Calculated properties

r²SCAN+rVV10 run on uncovered (111) face of iridium, surface Ir atom (bonded to 9 Ir, and to Mo of the adsorbate; 0.1 Å above the adsorbate-free surface's top heavy atom; one of 2 alike) beside the adsorbed product of the step MoO2Cl* → MoO2* + Cl* (earlier: MoO2Cl2 dissociates at its bond to Cl), coverage 0.98 per nm² (remark: the product may have lower forms) finished: Ir-Ir bond length (min) = 2.62 Å, upper end of the Ir–Ir bond-length range = 2.86 Å, r(Ir_surf–Mo_ads) = 2.48 Å